{"formula": "RbNa2CuCl4", "sg": "Cmcm", "xc": "r2SCAN", "density [g/cm³]": 2.88, "energy above competing phases [meV/atom]": 18, "cohesive energy [eV/atom]": 3.24}
{"formula": "Na2ZrHg3", "sg": "P4/mmm, No. 123", "xc": "r2SCAN", "density [g/cm³]": 8.78, "energy above competing phases [meV/atom]": 65, "cohesive energy [eV/atom]": 1.73, "states at Fermi level [per eV per atom]": 0.47}
{"formula": "ordered MgTe0.75S0.25", "sg": "Pmm2, No. 25", "xc": "r²SCAN+rVV10", "density [g/cm³]": 3.51, "energy above competing phases [meV/atom]": 44, "cohesive energy [eV/atom]": 3.38}
{"formula": "CaAc2O3Te", "sg": "C2/m", "xc": "r2SCAN", "density [g/cm³]": 7.17, "energy above competing phases [meV/atom]": 83, "cohesive energy [eV/atom]": 6.03}
{"formula": "Sr2Mg15Hg2", "sg": "R-3m", "xc": "r2SCAN", "density [g/cm³]": 3.28, "energy above competing phases [meV/atom]": 58, "cohesive energy [eV/atom]": 1.67, "states at Fermi level [per eV per atom]": 0.45}
{"formula": "ZrAgGe", "sg": "P4/nmm, No. 129", "xc": "r2SCAN", "density [g/cm³]": 8.16, "cohesive energy [eV/atom]": 4.64, "states at Fermi level [per eV per atom]": 0.341}
{"formula": "ZrSn2S6", "sg": "C2/m", "xc": "r²SCAN+rVV10", "density [g/cm³]": 4.15, "energy above competing phases [meV/atom]": 44, "cohesive energy [eV/atom]": 4.39}
{"formula": "BeGa4As4Te", "sg": "R3m, No. 160", "xc": "r2SCAN", "density [g/cm³]": 5.22, "energy above competing phases [meV/atom]": 10, "cohesive energy [eV/atom]": 3.34}
{"formula": "Zr7Zn", "sg": "C2, No. 5", "xc": "PBEsol", "density [g/cm³]": 6.88, "states at Fermi level [per eV per atom]": 0.96}
{"formula": "LiLaCu2P2", "sg": "P-3m1, No. 164", "xc": "r2SCAN", "density [g/cm³]": 5.73, "energy above competing phases [meV/atom]": -53, "cohesive energy [eV/atom]": 4.26, "states at Fermi level [per eV per atom]": 0.05}
{"formula": "BaSr3Pd", "sg": "Pm-3m, No. 221", "xc": "r2SCAN", "density [g/cm³]": 3.61, "energy above competing phases [meV/atom]": 23, "cohesive energy [eV/atom]": 2.58, "states at Fermi level [per eV per atom]": 0.58}
{"formula": "Ca2YAs2", "sg": "R-3m, No. 166", "xc": "r2SCAN", "density [g/cm³]": 3.30, "energy above competing phases [meV/atom]": 106, "cohesive energy [eV/atom]": 4.13, "states at Fermi level [per eV per atom]": 0.24}
{"formula": "AtCl4", "sg": "I41/amd", "xc": "r²SCAN+rVV10", "density [g/cm³]": 3.85, "energy above competing phases [meV/atom]": 35, "states at Fermi level [per eV per atom]": 0.07}
{"formula": "ScVC2", "sg": "R-3m, No. 166", "xc": "r2SCAN", "density [g/cm³]": 4.77, "energy above competing phases [meV/atom]": 81, "cohesive energy [eV/atom]": 6.55, "states at Fermi level [per eV per atom]": 0.18}
{"formula": "chalcopyrite CdGeAs2", "xc": "r2SCAN", "density [g/cm³]": 5.50, "energy above competing phases [meV/atom]": -22, "cohesive energy [eV/atom]": 2.82, "expt.": "density 5.6 g/cm³ (chalcopyrite, 298 K, crystalline)"}
{"formula": "Li3MoF5", "sg": "Cm", "xc": "r²SCAN+U", "density [g/cm³]": 3.41, "energy above competing phases [meV/atom]": 226}